DFT results

When Fe6GaBi [P-6m2, hexagonal] is calculated with GGA-PBE, the ρ_calc is 9.220 g cm⁻³, the average nearest-neighbor distance is 2.549 angstrom, the a-axis lattice constant is 5.452 angstrom, the c is 4.295 angstrom and the mean bond length between the Fe site and its 12 nearest neighbours is 2.683 angstrom.
When Ta2Nb2AsP3 [C2, monoclinic] is calculated with optB86b-vdW, the average volume per atom is 16.2 A^3/atom.
We ran GFN1-xTB (tight binding) on alpha-Si3N4 ((0001) biaxial strain, ε∥ = +1%, ε⊥ = 0) (remark: doubtful) and found that its directional harmonic mean hole mass ⟨1/mh*⟩⁻¹ is 2.530 mₑ.
We ran GGA-PBE on CdMgSSe [P3m1, trigonal] ((11-20)-plane biaxial strain: +1%) and found that its strain perpendicular to the (11-20) plane is -0.991 %.
We ran GGA-PBEsol on an ultrathin sheet of In3GaSe3S (biaxially strained in plane by -1.5%) and found that its directional harmonic mean hole mass ⟨1/mh*⟩⁻¹ is 0.293 mₑ, its strain energy is 3.832 meV atom⁻¹ and its avg. in-plane σ2D (tension > 0) is -1.232 N/m.
When TaW2Mo3C6 [P3m1] is calculated with revTPSS (remark: doubtful: it includes the strain energy of another functional's geometry), the heat of formation is -0.26 eV atom⁻¹.
When GeSi4C4Sn [P3m1, trigonal] ((10-10)-plane biaxial strain: -2%) is calculated with GGA-PBEsol, the average volume per atom is 12.8 A^3/atom.
When spinel ZnCr2O4 ((001)-plane biaxial strain: +1.2%) is calculated with LDA+U (remark: not the ground state; doubtful: it includes the strain energy of another functional's geometry), the strain energy is 3.336 meV atom⁻¹.
When YAlO3 [Imma, orthorhombic] ((001)-plane biaxial strain: +1%) is calculated with GGA-PBEsol, the a-axis lattice constant is 5.249 angstrom, the unit cell dimension b is 7.489 angstrom, the c is 5.211 angstrom, the ρ_calc is 5.314 g cm⁻³, the average nearest-neighbor distance is 1.962 angstrom and the min. Al–1NN distance is 1.889 angstrom. Measurements on unstrained YAlO3 (Pnma) find a density of 5.37 g/cm³ (298 K, Ce-activated).
We ran GGA-PBE on Pt5InP [P4/mmm, tetragonal] ((110)-plane biaxial strain: -0.5%) and found that its average DOS within approximately ±0.2 eV of the Fermi level is 0.188 states/eV per atom, its strain energy is 0.978 meV atom⁻¹ and its mean in-plane stress (negative in compression) is -1.924 GPa.
When ZrMoP2 [Imm2] is calculated with GGA-PBEsol, the calculated electronic band gap is 0.00 eV.
We ran LAK on Y3InN4 [R-3m, rhombohedral] (remark: doubtful: it includes the strain energy of another functional's geometry) and found that its heat of formation is -1.38 eV atom⁻¹.
We ran GGA-PBE on Li2AgBr3 [C2/m, monoclinic] and found that its average volume per atom is 22.6 A^3/atom.
When an ultrathin sheet of ordered NbS1.5Se0.5 (biaxially strained in plane by +2.4%) is calculated with GGA-PBE, the average DOS within approximately ±0.2 eV of the Fermi level is 0.905 states/eV per atom, the strain energy is 15.27 meV atom⁻¹ and the avg. in-plane σ2D (tension > 0) is 2.919 N/m.
We ran PBE0 on ordered Hf0.5Zr0.5O2 [P-4m2, tetragonal] ((110) biaxial strain, ε∥ = +1%, ε⊥ = 0) and found that its calculated electronic band gap is 6.64 eV.
We ran GGA-PBE on rutile SnO2 [P42/mnm] and found that its lowest zone-center optical phonon frequency (negative if imaginary) is 110.5 cm-1.
When Sr2RuNbO6 [I4/m] (-4.5% biaxial strain in the (001) plane) is calculated with GGA-PBE, the magnetization M is 0.10 Bohr magnetons per atom.
When ordered MoS0.5Te1.5 [P3m1, trigonal] is calculated with GLLB-SC, the directional harmonic mean hole mass ⟨1/mh*⟩⁻¹ is 1.287 mₑ.
We ran r²SCAN on ordered Hf0.25Zr0.75O2 [I-42m, tetragonal] and found that its calculated electronic band gap is 4.70 eV.
When Cu2GaInSe4 [I-4] (+2.4% biaxial strain in the (001) plane) is calculated with PET-OMat-S (machine-learned potential), the strain energy is 5.143 meV atom⁻¹ and the mean in-plane stress (negative in compression) is 1.418 GPa.
We ran GGA-PBE on HfNbAlC [P63mc, hexagonal] and found that its ρ_calc is 8.271 g cm⁻³ and its average nearest-neighbor distance is 2.387 angstrom.
We ran TPSS on a sheet of InS (+0.75% uniaxial strain in its plane, at right angles to a shortest lattice vector) (remark: doubtful) and found that its directional harmonic mean hole mass ⟨1/mh*⟩⁻¹ is 3.594 mₑ.
When an ultrathin sheet of Zr4Se4TeS3 is calculated with GGA-PBE (remark: doubtful), the electron affinity is 5.20 eV.
We ran GGA-PBEsol on YGa2InN4 [P2/m] and found that its θD from elastic constants is 408.5 K.
We ran PET-OMat-S (machine-learned potential) on CuPt-ordered GaAlAs2 [R3m] (+1.5% uniaxial strain along [1-100]) and found that its lowest zone-center optical phonon frequency (negative if imaginary) is 64.42 cm-1.
We ran optB86b-vdW on NaTiNBr [R3m, rhombohedral] (remark: doubtful: the smearing may have much effect on the result) and found that its magnetization M is 0.25 Bohr magnetons per atom.
When Cd5Zn5S2Te8 [Cm, monoclinic] ((100)-plane biaxial strain: +1%) is calculated with DFT-LDA, the calculated electronic band gap is 0.24 eV.
We ran rigid-ion Morse (force field) on h-MgO [P63/mmc] (-0.8% biaxial strain in the (11-20) plane) and found that its lowest zone-center optical phonon frequency (negative if imaginary) is 256.4 cm-1.
We ran r2SCAN+rVV10 on pyrite-type PdS2 [Pa-3, cubic] (remark: doubtful: it includes the strain energy of another functional's geometry) and found that its ΔE relative to Pbca is 47.38 meV atom⁻¹.
We ran GGA-PBE on HfSnSi2O8 [I-4m2] and found that its average volume per atom is 11.1 A^3/atom.
When ordered Sn0.5Ge0.5O [Cmc21, orthorhombic] (at 4 GPa) is calculated with rev-vdW-DF2, the calculated electronic band gap is 1.25 eV.
When GaSbI [P-3m1] is calculated with r2SCAN+rVV10, the calculated electronic band gap is 0.00 eV.